Computed values

[r²SCAN] Hf2NPt(011) slab [Cmcm, no. 63]: γ_surf = 2.0 J/m2
[r²SCAN] Ge10Rh4Y5(100) slab [P4/mbm, no. 127]: γ_surf = 1.4 J/m2